First-principles data

We ran r2SCAN on the (201) surface of V6RhCu (space group Pm-3) and found that its surface energy γ is 2.98 J m⁻².

We ran r2SCAN+rVV10 on a (11$\bar{1}$) slab of Cu$_{2}$Al$_{2}$TeSe$_{3}$ (space group C2) and found that its surface energy γ is 0.56 J m⁻².

When a (0001) slab of Ti$_{3}$NbIn$_{2}$C$_{2}$ (space group P3m1) is calculated with r2SCAN, the surface energy γ is 1.85 J m⁻².

When the (20-21) surface of Ti2HgN (space group P63/mmc) is calculated with r2SCAN, the surface energy γ is 1.75 J m⁻².

When the (010) surface of Sc6Co5 (space group Immm) is calculated with r2SCAN, the surface energy γ is 1.57 J m⁻².

We ran r2SCAN on a (021) slab of ScHf$_{3}$ (space group Cmcm) and found that its surface energy γ is 1.98 J m⁻².

We ran r2SCAN on a (100) slab of Nb$_{3}$Ga$_{2}$ (space group P4/mbm) and found that its surface energy γ is 2.40 J m⁻².

We ran r2SCAN on a (021) slab of BeSiSbP (space group Cc) (remark: may be polar) and found that its surface energy γ is 1.00 J m⁻².

When a (21$\bar{2}$) slab of Ba$_{3}$Sn$_{2}$P$_{4}$ (space group P2$_{1}$/c) is calculated with r2SCAN+rVV10, the surface energy γ is 0.62 J m⁻².

When a (111) slab of Th$_{4}$Ni$_{2}$C$_{5}$ (space group Pmmm) (nonmagnetic calculation) is calculated with r2SCAN, the surface energy γ is 1.07 J m⁻².

We ran r2SCAN on the (111) surface of Ba2CuGeSi2 (space group Fmmm) and found that its surface energy γ is 0.68 J m⁻².

When the (001) surface of Sc3ZrN3 (space group C2/m) is calculated with r2SCAN, the surface energy γ is 1.72 J m⁻².

When a (010) slab of SrMg$_{5}$Al$_{2}$ (space group Immm) is calculated with r2SCAN, the surface energy γ is 0.73 J m⁻².

We ran r2SCAN on a (100) slab of Sc$_{5}$Tc (space group C2/m) and found that its surface energy γ is 0.99 J m⁻².

When a (112) slab of Zr$_{4}$Ga$_{5}$ (space group I4/mmm) is calculated with r2SCAN, the surface energy γ is 1.70 J m⁻².

We ran r2SCAN on a (110) slab of Sc$_{3}$MgN (space group Pm$\bar{3}$m) and found that its surface energy γ is 1.83 J m⁻².

When a (30$\bar{1}$) slab of Zn$_{2}$Si$_{2}$As$_{3}$P (space group C2) is calculated with r2SCAN+rVV10, the surface energy γ is 0.99 J m⁻².

When a (11$\bar{1}$) slab of monoclinic barium iridium trioxide (space group C2/m) is calculated with r2SCAN (remark: perhaps lowered by a distortion), the surface energy γ is 0.78 J m⁻².

When a (151) slab of SrNiAs$_{2}$ (space group Cmcm) (nonmagnetic calculation) is calculated with r2SCAN+rVV10, the surface energy γ is 0.92 J m⁻².

When a (11$\bar{2}$0) slab of Mg$_{3}$BN$_{3}$ (magnesium boronitride) (space group P6$_{3}$cm) is calculated with r2SCAN, the surface energy γ is 1.06 J m⁻².

When a (101) slab of tetragonal strontium tungsten oxide is calculated with r2SCAN, the surface energy γ is 0.66 J m⁻².

We ran r2SCAN on a (11$\bar{3}$) slab of Sm$_{2}$Dy$_{3}$Ge$_{4}$ (space group P2$_{1}$/c) and found that its surface energy γ is 1.20 J m⁻².

When a (201) slab of Ta$_{4}$NiAl (space group P4/mcc) (nonmagnetic calculation) is calculated with r2SCAN, the surface energy γ is 2.83 J m⁻².

We ran r2SCAN on the (001) surface of Ba3Ti3O8 (space group C2/m) and found that its surface energy γ is 0.86 J m⁻².